Computed values

| Compound | Space group | Case | Functional | Result |
|---|---|---|---|---|
| Na2Zr6C5 | P-3m1 | - | r²SCAN+rVV10 | D_calc 4.92 g/cm3; energy relative to the most stable decomposition products 103 meV per atom; E_coh 6.63 eV per atom; DOS at the Fermi level 0.30 per eV per atom |
| Ca4Ta2O9 | P21/c | (10-2) surface | r2SCAN | surface energy σ 1.23 J/m^2 |